DFT results

r2SCAN meta-GGA run on amorphous InGaZnO4 with a low mass density of 5.53 g cm⁻³, 24 In atoms, sample 5, generated by quenching, no defect introduced (remark: not checked against measurements; a learned potential made the glass) finished: average initial-state chemical shift in In 1s binding energy for the 12 sites that are 5-fold coordinated by oxygen, referenced to the mean over all indium sites = 0.14 eV, average initial-state chemical shift in In 1s binding energy for the 11 sites that are 6-fold coordinated by oxygen, referenced to the mean over all indium sites = -0.19 eV
r2SCAN meta-GGA run on amorphous In-Zn mixed oxide with a molar In-to-Zn ratio of 1:1, 36 In atoms, sample 4, generated by quenching, no defect introduced (remark: not checked against measurements; a learned potential made the glass) finished: average initial-state chemical shift in In 1s binding energy for the 13 sites that are 5-fold coordinated by oxygen, referenced to the mean over all indium sites = 0.17 eV, average initial-state chemical shift in In 1s binding energy for the 23 sites that are 6-fold coordinated by oxygen, referenced to the mean over all indium sites = -0.10 eV
r2SCAN meta-GGA run on amorphous phase of In-Ga-Zn-O with 2:1:3 cation stoichiometry, 24 In atoms, sample 2, generated by quenching, no defect introduced (remark: not checked against measurements; a learned potential made the glass) finished: average initial-state chemical shift in In 1s binding energy for the 15 sites that are 5-fold coordinated by oxygen, referenced to the mean over all indium sites = -0.06 eV, average initial-state chemical shift in In 1s binding energy for the 8 sites that are 6-fold coordinated by oxygen, referenced to the mean over all indium sites = 0.06 eV
r2SCAN meta-GGA run on amorphous phase of In-Ga-Zn-O with 1:3:2 cation stoichiometry, 12 In atoms, sample 5, generated by quenching, no defect introduced (remark: not checked against measurements; a learned potential made the glass) finished: average initial-state chemical shift in In 1s binding energy for the 7 sites that are 5-fold coordinated by oxygen, referenced to the mean over all indium sites = 0.01 eV, average initial-state chemical shift in In 1s binding energy for the 5 sites that are 6-fold coordinated by oxygen, referenced to the mean over all indium sites = -0.01 eV
r2SCAN meta-GGA run on amorphous In-Ga-Zn oxide (In:Ga:Zn = 5:1:3), 40 In atoms, defect-free, quenched sample 2 (remark: not checked against measurements; a learned potential made the glass) finished: average initial-state chemical shift in In 1s binding energy for the 16 sites that are 5-fold coordinated by oxygen, referenced to the mean over all indium sites = -0.01 eV, average initial-state chemical shift in In 1s binding energy for the 23 sites that are 6-fold coordinated by oxygen, referenced to the mean over all indium sites = 0.00 eV
r2SCAN meta-GGA run on amorphous phase of In-Ga-Zn-O with 4:1:1 cation stoichiometry, 48 In atoms, sample 1, generated by quenching, no defect introduced (remark: not checked against measurements; a learned potential made the glass) finished: average initial-state chemical shift in In 1s binding energy for the 3 sites that are 4-fold coordinated by oxygen, referenced to the mean over all indium sites = 0.35 eV, average initial-state chemical shift in In 1s binding energy for the 24 sites that are 5-fold coordinated by oxygen, referenced to the mean over all indium sites = 0.04 eV, average initial-state chemical shift in In 1s binding energy for the 21 sites that are 6-fold coordinated by oxygen, referenced to the mean over all indium sites = -0.10 eV
r2SCAN meta-GGA run on amorphous phase of In-Ga-Zn-O with 2:2:1 cation stoichiometry, 28 In atoms, sample 8, generated by quenching, no defect introduced (remark: not checked against measurements; a learned potential made the glass) finished: average initial-state chemical shift in In 1s binding energy for the 10 sites that are 5-fold coordinated by oxygen, referenced to the mean over all indium sites = 0.09 eV, average initial-state chemical shift in In 1s binding energy for the 17 sites that are 6-fold coordinated by oxygen, referenced to the mean over all indium sites = -0.08 eV
r2SCAN meta-GGA run on amorphous In-Ga mixed oxide with a molar In-to-Ga ratio of 3:1, 54 In atoms, sample 2, generated by quenching, no defect introduced (remark: not checked against measurements; a learned potential made the glass) finished: average initial-state chemical shift in In 1s binding energy for the 20 sites that are 5-fold coordinated by oxygen, referenced to the mean over all indium sites = 0.00 eV, average initial-state chemical shift in In 1s binding energy for the 31 sites that are 6-fold coordinated by oxygen, referenced to the mean over all indium sites = -0.01 eV